First-principles data

Q: What does HSE06 give for Tl2Si2O7 (C2/m)?
A: The computed direct gap E_g^dir is 3.17 eV and the computed band gap with SOC is 2.58 eV.

Q: What does r2SCAN+U give for vanadium dioxide (Pca2_1)?
A: The crystal density is 4.69 g/cc and the signed distance to the hull of all other phases (positive above) is -15 meV per atom.
Experiment gives VO2 (monoclinic, P21/c) a density of 4.65 g/cm³ (X-ray density).

Task: estimate the r²SCAN result for MoFe4Ir7 (R3m).
Answer: maximum local magnetic moment 3.12 Bohr magnetons, volume magnetization μ_0M 0.00 T, magnitude of the spin polarisation of the Fermi-level density of states 0.00 % and energy advantage of parallel spin alignment over the best alternative arrangement -32 meV per magnetic atom

Q: What does r²SCAN give for NdYFe2B2 (P4mm) (remark: 4f moments left out; the magnetic order is undecided)?
A: The net spin moment is 0.56 μB/atom.

Q: What does r²SCAN give for CoNb2N3 (P-62m)?
A: The enthalpy of formation is -0.90 eV atom⁻¹.

Task: estimate the r²SCAN result for SrGa2TiO6 (C2/c) (NM calculation).
Answer: enthalpy of formation -2.74 eV atom⁻¹

Q: What does r2SCAN+rVV10 give for ScAlP2 (Pmn2_1)?
A: The enthalpy of formation is -1.01 eV atom⁻¹.

Task: estimate the r²SCAN result for LiTi4V3N8 (R-3m).
Answer: enthalpy of formation -1.59 eV atom⁻¹

Q: What does r2SCAN+U give for Ca7Cu17O24 (Pmm2)?
A: The enthalpy of formation is -1.51 eV atom⁻¹.

Task: estimate the r2SCAN+rVV10 result for MoCoPd3P5 (P2_1).
Answer: computed energy band gap 0.00 eV

Task: estimate the r2SCAN+rVV10 result for HgO (F-43m).
Answer: crystal density 10.28 g/cc, E_coh per atom 2.05 eV atom⁻¹ and density of states at the Fermi energy 0.07 per eV per atom
Measurements on HgO (Pnma) find a cohesive energy of 401.32 kJ/mol (enthalpy of atomisation at 298 K). Measurements on HgO (montroydite, Pnma) find a density of 11.23 g/cm³ (specific gravity).

Task: estimate the r2SCAN+rVV10 result for ScB3S6 (P31c).
Answer: volume per atom 19.8 Å³/atom